Formula, System, Method, Remark, "Energy of reactive adsorption from the gas phase, negative for exothermic adsorption [eV]"
"InMe3 adsorbed on Si(100)-(2×1), with one Cl on each dimer atom", "coverage 0.85 per nm², reacted: split into InC2H6Cl (with Cl from the surface, unbound) and CH3 (on Si), 1 In-C bond opened", ωB97M-V//r2SCAN+rVV10, not checked against measurements; other products may be lower, -1.41
ClF3 on partially silylated alpha-cristobalite SiO2(101) with 2.4 OSiMe3 and 2.4 OH per nm², "coverage 0.61 per nm², reacted: split into CH3Cl (with CH3 from the surface, unbound), CH3F (with CH3 from the surface, unbound) and 2 × F (on Si), 3 Cl-F bonds opened", RPBE-D3//r2SCAN+rVV10, not checked against measurements; one of several forms of this termination; other products may be lower, -8.69
ClF3/α-Al2O3(0001) (clean surface), "coverage 0.73 per nm², reacted: split into F2Cl (on Al) and F (on Al), 1 Cl-F bond opened", rev-vdW-DF2//r2SCAN+rVV10, not checked against measurements; other products may be lower, -4.62